formula & case & theory & remark & result \\
\hline
bare Mo(110) & Cl atom (bonded to 3 Mo of the surface; one of 3 alike) of reacted PCl3 (split into P (on Mo) and 3 × Cl (on Mo)), coverage 0.89 per nm² & PBEsol ΔSCF on r2SCAN+rVV10 geometries & not checked against measurements; other products may be lower & ΔE$_B$(Cl 2p3/2) relative to P-bonded Cl in PCl$_3$ gas with the surface's pre-adsorption work function added -2.24 eV \\
the reaction HMe-amd* → Me-amd* + H* on Al/Sc-terminated Al3Sc(111) & HMe-amd: N,N'-dimethylacetamidine, Me-amd: N,N'-dimethylacetamidinate & r2SCAN+rVV10//rev-vdW-DF2 & not checked against measurements & ΔE of reaction with adsorbates at infinite separation -0.57 eV \\
In-Ga-Zn oxide (amorphous, 2:1:1 metal atomic ratio) & In atom (bonded to 5 O; 3.18 Å from the defect) at interstitial H (charge +1; as a hydroxyl; nearest metals Zn at 2.5 Å, In at 2.7 Å, In at 2.8 Å, In at 3.2 Å and In at 3.2 Å) & r2SCAN & not checked against measurements; a learned potential made the glass; without the cell's charged background, about 0.2 eV higher per unit of positive charge; with the core hole its sign may differ & initial-state contribution to the In 1s binding energy shift from the average over In atoms in the defect-free film -0.07 eV; initial-state contribution to the In 1s binding energy shift, referenced to the same atom with no defect present 0.04 eV \\
amorphous Al2O3 with 7.2 OH per nm² & F atom (in ClF; bonded to Cl) of reacted ClF3 (split into ClFO (with O from the slab, with no bond to the surface) and 2 × F (on Al)), coverage 0.90 per nm² & r2SCAN ΔSCF on r2SCAN+rVV10 geometries & not checked against measurements; one small patch, and a learned potential made the glass; the surface is metastable, as it has a lower form; other products may be lower & initial-state part of the F 1s shift (relative to F bonded to Cl in gaseous ClF3, the mean over its unlike such atoms) -0.55 eV \\